DFT results

| crystal | case | functional | remark | result |
|---|---|---|---|---|
| methylated amorphous SiO2 (a model of SiOCH), with 2.8 Si-CH3 and 1.4 OH per nm², carrying the product of O-H* + MoCl5 → O-MoCl4* + HCl | reaction MoCl4* + H2 → MoHCl3* + HCl, 1.45 nm² cell | HSE06-D3(BJ)//r²SCAN+rVV10 | not checked against measurements; from a constrained structure, not a true saddle; one patch of a glass that a learned potential made; the reference surface relaxed to a lower form; the slab may have a lower form | activation energy from the adsorbed state 0.61 eV; apparent activation energy relative to the separated reactants 0.56 eV |
| H-covered Si0.75Ge0.25(001)-2×1, strained to the lattice of Si (−1.0%) | reaction Si2H6(g) + H* → SiH3* + SiH4(g) (exchange with a surface group; the molecule's Si atom gives one of its own H atoms to the leaving group, and takes the surface's) at a surface Si atom, 2.36 nm² cell | ωB97M-V//r²SCAN+rVV10 with a CCSD(T) cluster correction | not checked against measurements; one random arrangement of the alloy | activation barrier relative to the adsorbed state 2.04 eV; TS energy vs. separated reactants 1.56 eV; reverse reaction barrier relative to the adsorbed product state 2.11 eV; overall energy barrier including desorption (largest rise from any state to a later one) 2.04 eV |
| bare Al(111) surface | etch step CCl4(g) → CCl3 (near the surface, with no covalent bond to it) + Cl (on 1 Al) (CCl4 breaking its C-Cl bond), 1.10 nm² cell | r²SCAN+rVV10 | not checked against measurements; the path was followed in a higher electronic state | activation barrier relative to the adsorbed state 0.08 eV; ETS relative to the separated reactants -0.29 eV; reverse reaction barrier 0.83 eV; overall barrier (largest rise from any state to a later one) 0.08 eV |
| a-Si3N4 with 4.3 NH2/nm² and 4.3 NH/nm² | reaction Hf(NEtMe)4 → HfC12H32N4* (in which the surface's N-Si bond parts; Hf(NEtMe)4 = tetrakis(ethylmethylamido)hafnium), 2.33 nm² cell | optB88-vdW//r²SCAN+rVV10 | r2SCAN+rVV10 missed its lab check on barriers; its edge-sharing tetrahedra may be unusually reactive; one patch of a glass that a learned potential made; other bonds change too; the slab has a lower form | activation energy from the adsorbed state 1.39 eV; apparent activation energy relative to the separated reactants 0.03 eV |
| clean Si(001)-2×1 | reaction SnH4(g) → SnH3* + H* (dissociative adsorption) at the two atoms of one dimer (bare Si and bare Si), 2.36 nm² cell | r²SCAN+rVV10 | this method missed its lab check on barriers; a barrierless path may exist | activation barrier relative to the adsorbed state 0.01 eV; TS energy vs. separated reactants -0.69 eV; Ea,rev 1.91 eV |
| Si(001)-(2×1):H | reaction BCl3(g) + H* → BCl2* + HCl(g) (exchange with a surface group; the two bonds swap partners) at a surface Ge atom next to Si, 2.36 nm² cell | rev-vdW-DF2//r²SCAN+rVV10 | not checked against measurements | activation barrier relative to the adsorbed state 1.29 eV; TS energy vs. separated reactants 1.04 eV; reverse reaction barrier relative to the adsorbed product state 0.72 eV; overall energy barrier including desorption (largest rise from any state to a later one) 1.29 eV |
| pristine GaN(10-10) | etch step *Ga + *NH2 + HF(g) → *Ga-F + NH3(g) (HF turning NH2 into NH3; once the site has reacted with 2 HF), 0.99 nm² cell | r²SCAN+rVV10 | not checked against measurements | activation barrier relative to the adsorbed reactants 1.71 eV; ETS (relative to separated reactants) 0.70 eV; activation energy of the reverse reaction starting from the adsorbed products 0.83 eV |
| TiO2 in the amorphous state | reaction Ti-O + HF → Ti-F + H-O of one molecule with one Ti-O bond, at one 1.78 Å bond picked for a low transition state, with the attacked Ti bonded to 5 O, and the leaving O to 2 Ti at an angle of 131° to the bond | r²SCAN+rVV10 | barely checked against measurements; a learned potential made the glass; other bonds change too; probably about 0.2 eV too low, to judge by coupled cluster on molecules; the search is unsure in glasses with a metal; includes the molecule's move from another atom, where it may react more easily; the attacked bond doesn't fully break | Ea (from the molecule's lowest state next to the bond) 0.14 eV |
| Ge(100)-(2×1):H with one H per dimer atom | etch step (*Ge)2(*GeH)GeH + CF2(g) → (*Ge)2GeH-CF2-*GeH (CF2 inserting into the Ge-Ge dimer bond), 1.28 nm² cell | r²SCAN+rVV10 | this method missed its lab check on barriers | activation barrier relative to the adsorbed reactants 0.58 eV; ETS (relative to separated reactants) 0.38 eV; Ea,rev 2.53 eV; overall energy barrier (largest rise from any state to a later one) 0.58 eV |
| bare W(110) | reaction [C2H3O2]* + Hf(MeCp)2Me(OMe) → Me* + [C2H3O2]Hf(MeCp)2(OMe)* (Hf(MeCp)2Me(OMe) = methoxo(methyl)bis(methylcyclopentadienyl)hafnium) at a full inhibitor layer of acetic acid (bound by AcOH → C2H3O2* + ½ H2; 7.4 per nm²), 1.48 nm² cell | rev-vdW-DF2//r²SCAN+rVV10 | not checked against measurements; from a constrained structure, not a true saddle; its electronic state is in doubt | activation energy from the adsorbed state 7.26 eV |
| Ti(0001) + 5.1 Cl nm⁻² (terrace) | etch step *TiCl + *Cl → TiCl2(g) (the Ti is an adatom, and takes Cl from the terrace), 1.19 nm² cell | r²SCAN+rVV10 | not checked against measurements; r2SCAN+rVV10's magnetism here may be an artefact; the saddle may be that of another motion | activation barrier 0.23 eV; activation energy of the reverse reaction, measured from the adsorbed products 0.34 eV |
| bare monoclinic ZrO2(-111) | etch step *ZrCl + *O + HCl(g) → *ZrCl-Cl + *O-H (HCl splitting its H-Cl bond; once the site has reacted with 1 HCl), 1.33 nm² cell | RPBE//r²SCAN+rVV10 | not checked against measurements; a barrierless path may exist; a higher saddle may lie on the way; no saddle was found | activation energy from the initial state 0.62 eV |
| LaAlO3 in the amorphous state | reaction La-O + NH3 → La-NH2 + H-O of one molecule with one La-O bond, at one 2.37 Å bond picked for a low product, with the attacked La bonded to 6 O, and the leaving O to 4 La at angles of 96°, 115° and 138° to the bond | r²SCAN on r²SCAN+rVV10 geometries | barely checked against measurements; a learned potential made the glass; other bonds change too; probably about 0.2 eV too low, to judge by coupled cluster on molecules; the search is unsure in glasses with a metal; includes the molecule's move from another atom, where it may react more easily; the attacked bond doesn't fully break | Ea (from the molecule's lowest state next to the bond) 1.79 eV |
| uncovered monoclinic WO3 (001) | etch step HCl(g) → Cl (on 1 W) + H (on 1 O) (HCl splitting its H-Cl bond, starting over W and O), 1.08 nm² cell | rev-vdW-DF2//r²SCAN+rVV10 | not checked against measurements | activation barrier relative to the adsorbed state 0.03 eV; ETS relative to the separated reactants -0.50 eV; reverse reaction barrier 0.03 eV; overall barrier (largest rise from any state to a later one) 0.03 eV |
| amorphous InGaZnO4 with 6.9 OH per nm² | reaction O-H* + O-GaMe2* → (O)2GaMe* + CH4 (later ligand exchange; following O-H* + GaMe3 → O-GaMe2* + CH4; the grafted Ga is bonded to two O of the surface), 1.16 nm² cell | ωB97M-V//r²SCAN+rVV10 | r2SCAN+rVV10 missed its lab check on barriers; one patch of a glass that a learned potential made; other bonds change too | activation barrier 1.33 eV; reverse reaction barrier relative to the adsorbed product state 0.82 eV; overall energy barrier including desorption (largest rise from any state to a later one) 1.61 eV |
| a-SiCN:H with 39 at.% H (modeled as Si36N22C28H54) | reaction Si-N + HBr → Si-Br + H-N of one molecule with one Si-N bond, at one 1.76 Å bond picked as typical, with the attacked Si bonded to 1 H, 1 N and 2 C, and the leaving N to 3 Si at angles of 106° and 117° to the bond | r²SCAN on r²SCAN+rVV10 geometries | barely checked against measurements; the glass is a bond-switching model; probably about 0.2 eV too low, to judge by coupled cluster on molecules; the highest of 2 saddles; next to no barrier is left with zero-point energy | Ea (from the molecule's lowest state next to the bond) 0.01 eV |